Calculated properties

When ZrTiAl<sub>2</sub> in P4/mmm is calculated with PBEsol+DMFT, the largest persistent d-electron local moment in the paramagnet is 0.313 μ_B, the largest instantaneous d-shell magnetic moment is 1.651 μ_B and the quasiparticle mass enhancement is 1.208. We ran PBEsol+DMFT on Mo<sub>6</sub>As<sub>5</sub>P in P-62m and found that its largest persistent d-electron local moment in the paramagnet is 0.076 μ_B, its largest instantaneous d-shell magnetic moment is 1.744 μ_B and its quasiparticle mass enhancement is 1.107. We ran PBEsol+DMFT on KMnSe<sub>2</sub> in I-4m2 and found that its largest persistent d-electron local moment in the paramagnet is 3.926 μ_B and its largest instantaneous d-shell magnetic moment is 4.068 μ_B. We ran PBEsol+DMFT on NiCuPb2 in P-3m1 (on the lattice of NiCuSb2) and found that its largest persistent d-electron local moment in the paramagnet is 0.052 μ_B, its largest instantaneous d-shell magnetic moment is 0.954 μ_B and its quasiparticle mass enhancement is 1.149. When MgSc<sub>2</sub>Ti in P4/mmm is calculated with PBEsol+DMFT, the largest persistent d-electron local moment in the paramagnet is 0.285 μ_B, the largest instantaneous d-shell magnetic moment is 1.712 μ_B and the quasiparticle mass enhancement is 1.128. When BaMn<sub>2</sub>As<sub>2</sub>O in P4/mmm is calculated with PBEsol+DMFT, the largest persistent d-electron local moment in the paramagnet is 3.678 μ_B and the largest instantaneous d-shell magnetic moment is 3.839 μ_B. We ran PBEsol+DMFT on trimolybdenum phosphide (Mo<sub>3</sub>P) in Pm-3n (using the V<sub>3</sub>P cell parameters) and found that its largest persistent d-electron local moment in the paramagnet is 0.000 μ_B, its largest instantaneous d-shell magnetic moment is 1.710 μ_B and its quasiparticle mass enhancement is 1.074. When ScTi<sub>5</sub>W<sub>2</sub>Zn<sub>4</sub> in I4/mmm is calculated with PBEsol+DMFT, the largest persistent d-electron local moment in the paramagnet is 0.662 μ_B, the largest instantaneous d-shell magnetic moment is 1.847 μ_B and the quasiparticle mass enhancement is 1.229. When MgRhZn in Imma is calculated with PBEsol+DMFT, the largest persistent d-electron local moment in the paramagnet is 0.032 μ_B, the largest instantaneous d-shell magnetic moment is 0.997 μ_B and the quasiparticle mass enhancement is 1.076. When Ru<sub>4</sub>C<sub>2</sub>SSe in P-6m2 is calculated with PBEsol+DMFT, the largest persistent d-electron local moment in the paramagnet is 0.125 μ_B, the largest instantaneous d-shell magnetic moment is 1.568 μ_B and the quasiparticle mass enhancement is 1.195. We ran PBEsol+DMFT on ZrTiNbN3 in Imm2 and found that its largest persistent d-electron local moment in the paramagnet is 0.108 μ_B, its largest instantaneous d-shell magnetic moment is 1.605 μ_B and its quasiparticle mass enhancement is 1.127. We ran PBEsol+DMFT on Ru4Al3Ge in P4/mmm and found that its largest persistent d-electron local moment in the paramagnet is 0.122 μ_B, its largest instantaneous d-shell magnetic moment is 1.422 μ_B and its quasiparticle mass enhancement is 1.173. When Na<sub>2</sub>LiMoF<sub>6</sub> in Fm-3m is calculated with PBEsol+DMFT, the largest persistent d-electron local moment in the paramagnet is 2.847 μ_B and the largest instantaneous d-shell magnetic moment is 2.946 μ_B. When SrPdPt<sub>2</sub>O<sub>6</sub> in Cmmm (+1.5% equibiaxial strain in (100)) is calculated with PBEsol+DMFT, the largest persistent d-electron local moment in the paramagnet is 0.014 μ_B and the largest instantaneous d-shell magnetic moment is 0.849 μ_B. When VCu<sub>2</sub> in Cmcm is calculated with PBEsol+DMFT, the largest persistent d-electron local moment in the paramagnet is 1.377 μ_B, the largest instantaneous d-shell magnetic moment is 2.344 μ_B and the quasiparticle mass enhancement is 2.478. We ran PBEsol+DMFT on BaNiSe3 in P63/mmc and found that its largest persistent d-electron local moment in the paramagnet is 0.137 μ_B, its largest instantaneous d-shell magnetic moment is 0.979 μ_B and its quasiparticle mass enhancement is 1.133.